compound  case  functional  remark  result
an SnS-type monolayer of SnSiSSe (Si and Se above, Sn and S below)  in a form with the polar displacement along the diagonal, on its own relaxed lattice  LDA  not checked against measurements  energy relative to the polar form 12.63 meV per 4-atom cell
amorphous mixed oxide of indium, gallium and zinc in the atomic proportions 2:3:1  O atom (bonded to 1 In, 1 Ga and 1 Zn at 1.81 to 2.08 Å), melt-quench model no. 7, without defects  LAK on r²SCAN geometries  such values missed their lab check; a learned potential made the glass  quadrupole coupling C_Q of ¹⁷O -4.99 MHz
reaction Al(EtCp)(CH3)* → Al(EtCp)* + CH3* on Al/Ru-terminated RuAl(110)  -  harmonic transition-state theory on RPBE//rev-vdW-DF2  an adsorbate's ring lies on the surface, and has nearly left its metal  log10 of the forward rate constant in s⁻¹ (200 °C) 4.1; log10 of the forward rate constant in s⁻¹ (300 °C) 5.5; log10 of the forward rate constant in s⁻¹ (400 °C) 6.4
a-GaZnO (Ga:Zn = 1:2)  Ga atom (with a share of the trapped electrons; neighbours O at 1.90, 1.93, 2.16 and 2.19 Å; nearest metal Zn at 2.78 Å; 1.78 Å from the defect) at an O vacancy with one H 2.4 Å away (charge -1; as H on metal; the missing O was bonded to 1 Ga and 3 Zn; the metals nearest to the vacant site are Zn at 1.6 Å, Ga at 1.8 Å, Zn at 2.0 Å, Zn at 2.5 Å and Zn at 3.5 Å)  r2SCAN  a learned potential made the glass; metals trap two of the electrons, and in HSE06 such forms are almost never as stable as charge +1  gain of s electrons in the atom's sphere (relative to the same atom without the defect) 0.09
O_i defect in amorphous In-Zn oxide, cation ratio In:Zn = 1:1  charge 0, as a peroxide ion, with O bonded to Zn at 1.96 Å, Zn at 2.09 Å, and O bonded to Zn at 2.06 Å, In at 2.13 Å  r2SCAN  a learned potential made the glass  O-O bond length 1.499 Å; highest harmonic wavenumber of the defect's atoms, with the host held 854 cm-1; mean Bader charge of that O -0.71 e
oxygen vacancy near the a-La2O3/a-HfO2 interface  5.8 Å from interface 2 in a-La2O3, coordinated by 4 La  HSE06  one site in one model; the glass itself may hold the carrier; a lower electronic state wasn't relaxed; includes a wider rearrangement of the stack; not converged with the cell's size; this method missed its lab check  transition level above valence band of amorphous La2O3 (+1/0) 3.72 eV; transition level below conduction band of amorphous La2O3 (+1/0) 1.01 eV; transition level above valence band of amorphous HfO2 (+1/0) 4.43 eV; transition level below conduction band of amorphous HfO2 (+1/0) 1.13 eV
surface reaction SiH4* → SiH3* + H* on the (111) face of NiSi with mixed Ni–Si termination and 1.9 preadsorbed OCH(CH3)CH2N(CH3)2 per nm²  1.54 nm² cell, dmap: 1-dimethylamino-2-propoxide  RPBE//rev-vdW-DF2  the layer has a lower arrangement that the search missed; it binds differently on the clean surface; the clean surface's cell may differ in width; the clean surface's value is doubtful  energy of the transition state less that on the clean surface, both relative to the gas 0.40 eV
α-alumina  C-for-Al substitution next to a Zr-for-Al substitution, charge -1, spin 1/2, about C1 symmetry, nucleus: Al with 6 O at 1.81 to 1.97 Å, 2.68 Å from the atom with the most spin  HSE06  this charge is never the stable one; the isotropic part lacks core polarization  isotropic ²⁷Al hyperfine coupling a 59.6 MHz; axial ²⁷Al hyperfine coupling b (A∥ = a + 2b) 2.92 MHz
Sb-substituted CdTe (F-43m, 3.12% Sb occupancy on the Te site, 4.5×10²⁰ cm⁻³)  ordered doping with neutral centers, lattice parameters constrained to undoped r2SCAN+rVV10 values, excluding spin-orbit coupling  HSE06 on r²SCAN geometries  not checked against measurements  mean energy of the Sb p level in the valence band (above the valence band edge) -0.45 eV; bottom of the Sb p level in the valence band (above the valence band edge) -0.45 eV; top of the Sb p level in the valence band (above the valence band edge) -0.45 eV; filling of the Sb p level in the valence band 100 %; share on Sb of the Sb p level in the valence band 33 %
intermediate of the gas-phase oxidative addition Rh(EtCp) + GeH4 → RhH(EtCp)(GeH3)  total spin 1, having the pre-existing bonds as well as the new ones  ωB97X-D3(BJ)  -  entropy at 298 K and 1 bar relative to the separated reactants -142.4 J/(mol K); total Hirshfeld charge on the first reactant's atoms 0.11 e; net spin population on the first reactant's atoms 1.85
Zn/Ti(0001) (single adatom)  -  PBEsol  the program warned about an electronic state  distance to the nearest Ti atom (at its lowest site) 2.64 Å; height above the clean surface's outermost atom (at its lowest site) 1.95 Å; magnitude of its Hirshfeld spin moment (at its lowest site) 0.01 μB
clean monoclinic HfO2(001) surface  N atom (bonded to 2 C and Hf) of intact adsorbed HfCp(NMe2)3, adsorbate coverage of 0.95 per nm²  PBEsol ΔSCF on r²SCAN+rVV10 geometries  not checked against measurements; the surface is metastable, as it has a lower form; partly dissociated, with a bond stretched by over 18%; a bond of the surface opens  core-level N 1s binding-energy shift (relative to N bonded to 2 C and Hf in gaseous HfCp(NMe2)3, a mean over 3 such atoms) -0.24 eV
iPr-amd adsorbed on Al-terminated NiAl(100)  iPr-amd: N,N'-diisopropylacetamidinate  rev-vdW-DF2  this method missed its lab check  formation energy (against CH4(g), NH3(g) and H2(g)) 3.96 eV
decomposition of adsorbed W(C2H4)Cl5 to adsorbed WCl5 and adsorbed C2H4 on the W(110) surface  -  harmonic transition-state theory on RPBE//rev-vdW-DF2  the path may rise further; only an estimate, as no saddle converged  log10 of the forward rate constant in s⁻¹ (200 °C) 11.4; log10 of the forward rate constant in s⁻¹ (300 °C) 11.5; log10 of the forward rate constant in s⁻¹ (400 °C) 11.6; log10 of the backward rate constant in s⁻¹ (300 °C, per site at unit coverages) -13.1
single Mg interstitial in a-C:H with 36% H content  energetically preferred site of each cell, arithmetic mean over cells  PBEsol on r²SCAN geometries  not checked against measurements; the glass is a bond-switching model; charge or spin leaves the guest in some cells  transition level above valence band (+1/0) 0.62 eV
Sn–O cleavage reaction SnF3–OSi(OH)3 + H2O2 in water (tin silicate cluster model, O–O bond unbroken)  3 additional explicit water molecules, 1 M etchant, pathway in which the metal first binds the incoming group  ωB97M-V/SMD//B3LYP-D4  this method missed its lab check; the metal has fewer neighbors than in many solids, so may react far more easily than its film; the metal may hold too few waters; ωB97M-V's barriers on metals are below measured ones; forms with a further bridge, which can be much lower, were left out  Gibbs energy barrier at 25 °C (largest rise from the reactants or any minimum reached first) 60.8 kJ/mol; log10 of the Eyring rate per bond in s⁻¹ (25 °C, 1 mol/L of etchant) 2.1